Simulation summary

With rev-vdW-DF2, we obtain for an ordered monolayer of the amine C6H7N (R-NH2 → RNH2*, R = phenyl) on pristine (100) facet of Cu (3.94 molecules per nm², 2 per cell) (remark: not checked against measurements; not every molecule is bonded to the surface) an energy of reaction per attached molecule starting from the unfunctionalised substrate and the gas (negative if downhill) of -0.91 eV and a SAM formation energy per area vs the unfunctionalized surface and gas-phase precursor (favorable when negative) of -3.6 eV/nm². With r2SCAN with HSE06 band edges, we obtain for Br on the P site in cubic boron phosphide (in the growth that favours it most, with chemical potentials relative to the elements of -1.08 eV for Br and -0.7 eV for P) (remark: not checked against measurements) an energy of formation for net charge +2 with the electron chemical potential at the VBM of 3.90 eV, an energy of formation for net charge +1 with the electron chemical potential at the VBM of 4.77 eV, an energy of formation for net charge 0 with the electron chemical potential at the VBM of 6.26 eV and a formation energy for E$_F$ in the middle of the band gap of 5.75 eV. With DD-PBE0 + transition-state theory with r2SCAN prefactors, we obtain for interstitial H in amorphous Ga-Zn oxide (Ga:Zn = 2:1) (mean over sites) (remark: a learned potential made the glass; not checked against measurements) a log₁₀ Γ (Γ in s⁻¹), minimum-barrier hop from metal-bonded H to hydroxyl, charge -1, T = 250 °C of -2.0. With RPBE//r2SCAN+rVV10, we obtain for the reaction O-Zr(NMe2)3* + H2O → O-Zr(NMe2)2(OH)* + HNMe2 (co-reactant's ligand exchange; following O-H* + Zr(NMe2)4 → O-Zr(NMe2)3* + HNMe2; the grafted Zr is bonded to one O and two OH of the surface) on hydroxylated hexagonal La$_2$O$_3$(0001) at a coverage of 10.0 OH per nm² (1.20 nm² cell) (remark: not checked against measurements) an E$_{ads}$ before reaction (negative = bound) of -0.34 eV, an energy of reaction between isolated reactants and isolated products of -1.10 eV, a reaction energy from separated reactants to adsorbed products, before desorption of -0.06 eV and an energy cost of desorbing the gaseous product from the surface of -1.04 eV. Calculations on a near-interfacial V_O center in the Al$_2$O$_3$ (amorphous)/β-Ga$_2$O$_3$($\bar{2}$01) stack (0.7 Å into the amorphous Al2O3 from interface 2) with DFT-HSE06 (remark: one site in one model; a lower structure may be missing; this method missed its lab check) yield a (+2/0) charge transition level above the VBM of β-Ga$_2$O$_3$ of 3.77 eV. With PW6B95-D3(BJ)//ωB97X-D3(BJ), we obtain for an intermediate of the gas-phase protolysis Ru(CH3)Cp(CO)2 + CH3CH2OH → Ru(CH3CH2O)Cp(CO)2 + CH4 (singlet, in which the incoming O or N is bound to a CO's carbon, off the path) (remark: not checked against measurements) a ΔH_298 with respect to the isolated reactants of 46.2 kJ/mol. With r2SCAN+rVV10, we obtain for the reaction O-SnCl3* + H2O → O-SnCl2(OH)* + HCl (co-reactant's ligand exchange; following O-H* + SnCl4 → O-SnCl3* + HCl; the grafted Sn is bonded to one O of the surface) on SiO$_2$(101) (α-cristobalite, 4.9 single silanols/nm²) (1.63 nm² cell) (remark: so low a frequency is only rough) a lower limit for the imaginary reaction-coordinate frequency of the activated complex of 46 1/cm. With RPBE//rev-vdW-DF2, we obtain for the reaction Si3H8* → SiH3SiH2SiH2* + H* on Si-terminated Mo3Si(110) precovered with 3.0 CO per nm² (1.35 nm² cell) (remark: it may split as it lands) an activation barrier relative to the adsorbed reactant of 0.19 eV. Calculations on the etch reaction 1/2 Al2O3(s) + 3 iPrOH(g) → Al(OiPr)3(g) + 1.5 H2O(g) of Al$_2$O$_3$ bulk phase [R-3c] with HSE06-D3(BJ)//r2SCAN+rVV10 (remark: only r2SCAN+rVV10 has a lab check's verdict) yield an overall reaction energy per atom removed of 2.50 eV. Calculations on an added Ga atom in TiTaN2 [I41/amd] (an ordered alloy, having taken the site of one N, which it pushed off) with DFT-r2SCAN yield a partial charge on gallium from Bader analysis of -0.57 e, a Ga site moment, m(Ga) of 0 Bohr magnetons, an Ω$_{rel}$ of 24.9 Å3 and a minimum Ga-N distance of 1.81 Å. Calculations on SiH3 adsorbed on Si-terminated IrSi(011) (axes b < a < c) precovered with 8.9 CH3 per nm² (1.57 nm² cell) with rev-vdW-DF2 (remark: this method missed its lab check on clean surfaces; the layer has a lower arrangement that the search missed) yield a formation energy with SiH$_4$(g) and H$_2$(g) as reference states of -0.79 eV. Calculations on the gas-phase ligand exchange Al(CH3CH(CH3)O)(CH3)2 + Ga(CH3)3 → Al(CH3)3 + Ga(CH3CH(CH3)O)(CH3)2 with collision-limit rate theory on PBE0-D3(BJ)//ωB97X-D3(BJ) (remark: not checked against measurements; no saddle was found, and the real rate may be far lower) yield an upper bound on log10 k$_{HPL}$ at 100 °C (k in cm³/molecule/s) of -17.7, an upper bound on log10 k$_{HPL}$ at 200 °C (k in cm³/molecule/s) of -16.0, an upper bound on log10 k$_{HPL}$ at 300 °C (k in cm³/molecule/s) of -14.8 and an upper bound on log10 k$_{HPL}$ at 400 °C (k in cm³/molecule/s) of -14.0. With DFT-PBEsol, we obtain for the band of the symmetric Sn-H stretch of SnH3 bonded to Ge (one mode per cell) at the reacting site after the step SnH4(g) → SnH3* + H* (at neighbouring atoms of two dimers in one row (bare Ge and bare Ge)) on adsorbate-free Si(001)-(2x1) (2.4 nm² cell) (remark: not checked against measurements; the product may have lower forms; rough, from few k-points) an infrared intensity per cell, sum of the two in-plane polarizations of 79 km/mol. Calculations on diffusion of the pair of substitutional S and a vacancy on Ni sites along the (111) twin boundary in MnP-type NiSi with DFT-r2SCAN (remark: not checked against measurements; a lower path may exist) yield a migration barrier E$_m$, [1$\bar{1}$0] direction of 2.45 eV, an in-plane hopping barrier perpendicular to [1$\bar{1}$0] of 2.45 eV, a migration barrier along the easiest direction, referenced to bulk of 0.30 eV and a migration barrier in the easiest direction minus the bulk's, plus the segregation energy of -0.92 eV. Calculations on gaseous ZrCp (name: (cyclopentadienyl)zirconium) with G0W0@ωB97X-D3(BJ)//ωB97X-D3(BJ) (remark: not checked against measurements; a ground state's spin is unsure) yield an ionisation energy of occupied level 13, counted from the highest, degenerate levels grouped of 35.5 eV. With HSE06 (partly with r2SCAN force constants) + T-matrix and Boltzmann transport, we obtain for O on the Ge site in zinc-blende GeSi (ordered model, charge -1, 1 unpaired electron, O relaxed off the site, like an interstitial beside a vacancy, no free-carrier scattering, 1e20 defects/cm³) (remark: the same calculation in r2SCAN missed its lab check on dopants that give free carriers; leaves out scattering by the defect's spin or reorientation; from a small supercell, whose images affect the defect strongly; the real, disordered material conducts heat much less well) an average rate of phonon scattering by defects at 0.5 THz from bond-stiffness changes alone of 0.072 ns⁻¹, an average rate of phonon scattering by defects at 1 THz from bond-stiffness changes alone of 1.4 ns⁻¹, an average rate of phonon scattering by defects at 1.5 THz from bond-stiffness changes alone of 14 ns⁻¹, an average rate of phonon scattering by defects at 2 THz from bond-stiffness changes alone of 170 ns⁻¹, an average rate of phonon scattering by defects at 3 THz from bond-stiffness changes alone of 110 ns⁻¹ and an average rate of phonon scattering by defects at 4 THz from bond-stiffness changes alone of 120 ns⁻¹. With LAK on r2SCAN geometries, we obtain for InN (space group P6_3mc) doped with 4.5×10²⁰ cm⁻³ of Sn replacing 1.39% of the In atoms (periodic array of neutral dopants, at the undoped r2SCAN lattice, no spin-orbit coupling) (remark: not checked against measurements) an E$_F$ relative to the CB edge (undoped host, equal number of excess electrons, jellium countercharge) of 1.181 eV. With DFT-PBEsol, we obtain for the band of the rock of CH3 bonded to Pt (6 modes per cell) at the reacting site after the step Pt(MeCp)Me3 → C9H15Pt* + H* (Pt(MeCp)Me3 dissociates at a C-H bond of the ring's methyl) on bare Ru(0001) (1.0 nm² cell) (remark: such values missed their lab check in r2SCAN+rVV10; the product may have lower forms) a harmonic vibrational frequency (intensity-weighted average) of 840 1/cm. Calculations on polar orthorhombic (Pca21) Hf$_{0.5}$Zr$_{0.5}$O$_2$ with Sr on 6.25% of the cation sites and Nb on 12.5% of the cation sites (stress-free, one quasi-random Hf13Zr13Nb4Sr2O64 cell, uniform polarization reversal with oxygen crossing the cation planes, through Pbcm) with HSE06 on r2SCAN+rVV10 geometries yield a calculated band-gap energy (at the transition state) of 4.18 eV. With DFT-r2SCAN, we obtain for PtCoO2 [R-3m] (delafossite structure, in tension along [10-10], other stresses relaxed) a lateral strain ε$_{lat}$ normal to the plane containing the load axis and [$\bar{1}$2$\bar{1}$0] at 1% longitudinal tensile strain of -0.1 %, a lateral strain ε$_{lat}$ normal to the plane containing the load axis and [$\bar{1}$2$\bar{1}$0] at 2.5% longitudinal tensile strain of -0.4 %, a lateral strain ε$_{lat}$ normal to the plane containing the load axis and [$\bar{1}$2$\bar{1}$0] at 5% longitudinal tensile strain of -0.7 %, a lateral strain ε$_{lat}$ normal to the plane containing the load axis and [$\bar{1}$2$\bar{1}$0] at 7.5% longitudinal tensile strain of -1.1 %, a lateral strain ε$_{lat}$ normal to the plane containing the load axis and [$\bar{1}$2$\bar{1}$0] at 10% longitudinal tensile strain of -1.4 % and a lateral strain ε$_{lat}$ normal to the plane containing the load axis and [$\bar{1}$2$\bar{1}$0] at 12.5% longitudinal tensile strain of -1.7 %. Calculations on a N–vacancy defect pair (N$_{P}$–V$_{P}$) in zinc-blende gallium phosphide (charge 0, spin 1/2, about C1 symmetry, nucleus: P with 4 Ga at 2.35 to 2.45 Å, 2.45 Å from the atom with the most spin) with PBEsol on HSE06 geometries (remark: this charge is never the stable one; the isotropic part lacks core polarization; in a test radical the isotropic part was over 25% off the all-electron value) yield a ³¹P Fermi contact hyperfine constant of 145 MHz and a b(³¹P) (A∥ = a + 2b) of 17.0 MHz. With r2SCAN + T-matrix and Boltzmann transport, we obtain for Y on the Ga site in zinc-blende gallium antimonide (neutral, Y relaxed off the site, like an interstitial beside a vacancy, 1e20 defects/cm³) (remark: this method missed its lab check) a κ$_{ph}$ at T = 200 K of 14.2 W/mK, a κ$_{ph}$ at T = 400 K of 8.94 W/mK and a κ$_{ph}$ at T = 600 K of 6.70 W/mK. With r2SCAN+rVV10, we obtain for the reaction N-H* + Sn(tBu)(NMe2)3 → N-Sn(tBu)(NMe2)2* + HNMe2 (first ligand exchange) on β-Si$_3$N$_4$(0001) (NH$_2$: 6.0/nm², NH: 6.0/nm²) (1.50 nm² cell) (remark: not checked against measurements) an adsorption energy E$_{ads}$ of the reactant (negative = exothermic) of -1.03 eV, an E(separated products) − E(separated reactants) of -0.72 eV and a reaction energy from isolated reactants to adsorbed products (before desorption) of -0.09 eV. With rev-vdW-DF2, we obtain for a bilayer of boron phosphide on MoSSe (S-Mo-Se from the bottom) sliding from AbA Ba to AbA Cb stacking (sites lettered from the bottom, anions in capitals, strained to a common lattice) (remark: not checked against measurements) an a-axis lattice constant of 3.218 Å, a shift in the vacuum electrostatic potential step, Δ(V$_{above}$ − V$_{below}$) of 85.3 mV and a switchable 2D polarisation (half the magnitude of the change in vertical dipole per unit area) of 0.378 pC/m.